Calculated properties

Q: What does HSE06 give for an interstitial N atom (N_i) in monoclinic HfO2 [P21/c, No. 14] (charge 0, spin 1/2, about C1 symmetry, nucleus: Hf with 7 O at 2.07 to 2.30 Å and 1 N at 2.21 Å, 2.21 Å from the atom with the most spin) (remark: the isotropic part lacks core polarization)?
A: The principal component of A(¹⁷⁷Hf) with the smallest absolute value is -11.5 MHz, the principal component of A(¹⁷⁷Hf) with the second-largest magnitude is -12.0 MHz and the ¹⁷⁷Hf principal hyperfine coupling constant (largest in magnitude) is -12.4 MHz.